Computed values

Y2Mn2N3Cl3 (P-6m2) was studied in DFT (LDA), where its computed energy gap equals 0.00 eV.